Computed values

1. clean (001)-oriented monoclinic HfO2 surface, O atom (in C2H3O; bonded to C, and to Hf of the surface) of reacted acetic acid (split into C2H3O (on Hf and O) and OH (on Hf)), surface coverage 0.95 nm⁻²: r2SCAN ΔSCF on r2SCAN+rVV10 geometries (remark: its lab check passed, but had no case like this; the surface is metastable, as it has a lower form; other products may be lower) core-level O 1s binding energy (from the vacuum level of the adsorbate-free surface, calibrated to one measured line) 538.14 eV, core-level O 1s binding-energy shift (relative to the substrate's own line) 2.09 eV, initial-state part of the O 1s shift (relative to the substrate's own line) 1.06 eV, final-state (screening) part of the O 1s shift (relative to the substrate's own line) 1.03 eV
2. α-cristobalite SiO2(101) slab with single (Q3) silanols at a coverage of 4.9 nm⁻², O atom (in C9H21HfO3; bonded to C and Hf; accepting an H bond from O; one of 3 alike) of the adsorbed product of the step O-H* + Hf(OiPr)4 → O-Hf(OiPr)3* + iPrOH, surface coverage 0.61 nm⁻²: PBEsol ΔSCF on r2SCAN+rVV10 geometries (remark: its lab check passed, but had no case like this; the product may have lower forms) core-level O 1s binding energy (from the vacuum level of the adsorbate-free surface, calibrated to one measured line) 536.77 eV, core-level O 1s binding-energy shift (relative to the substrate's own line) -1.17 eV
3. a-Al2O3 (7.2 OH/nm²), O atom (bonded to H and C; donating an H bond to O) of intact adsorbed acetic acid, surface coverage 0.90 nm⁻²: HSE06 ΔSCF on r2SCAN+rVV10 geometries (remark: one small patch, and a learned potential made the glass; the surface is metastable, as it has a lower form) core-level O 1s binding energy (from the vacuum level of the adsorbate-free surface, calibrated to one measured line) 539.15 eV, core-level O 1s binding-energy shift (relative to the substrate's own line) 3.16 eV